According to r²SCAN, the (100) surface of Ni5Ga2Si (I4/mmm) (7.3 Å film) has a mean distance to the nearest neighbour of 2.378 Å, a distance between the film's outermost nuclei of 6.044 Å and a shortest distance between two atoms of 2.295 Å. According to r²SCAN, the (100) facet of Ag3Br2Cl2 (P-1) (7.8 Å thick) has a mean distance to the nearest neighbour of 2.554 Å, a distance between the film's outermost nuclei of 6.465 Å and a shortest distance between two atoms of 2.473 Å. At the r²SCAN level, the (100) facet of GaCu2Ca2 (Immm) (8.5 Å thick) shows a mean distance to the nearest neighbour of 2.676 Å, a distance between the film's outermost nuclei of 6.674 Å and a shortest distance between two atoms of 2.444 Å. According to r²SCAN, the (001) facet of AgMgF4 (P2_1/c) (5.4 Å thick) has a mean distance to the nearest neighbour of 1.948 Å, a distance between the film's outermost nuclei of 4.385 Å and a shortest distance between two atoms of 1.902 Å.